r2SCAN predicts that a Zn atom (bonded to 5 O; 2.81 Å from the defect) at interstitial H (charge -1; as H on metal; nearest metals In at 1.9 Å, In at 2.0 Å, Zn at 2.8 Å, In at 2.9 Å and Zn at 3.1 Å) in In-Zn-O in the amorphous phase (In:Zn at. ratio 1:2) (remark: such values missed their lab check; a learned potential made the glass; usually not the lowest form at this charge) has a C_Q(⁶⁷Zn) of 16.0 MHz and a quadrupole asymmetry parameter η of 0.49.